DFT results

[PET-OMat-S (machine-learned potential)] orthorhombic CuAuIn (space group Imma): Hill-averaged shear modulus G_H = 27.43 GPa, polycrystalline Young's modulus (Hill) = 73.91 GPa, VRH Poisson's ratio = 0.347, polycrystalline longitudinal elastic wave velocity v_l = 3.332 km s⁻¹, polycrystalline shear wave velocity = 1.613 km s⁻¹, Debye characteristic temperature from elastic data = 199.8 K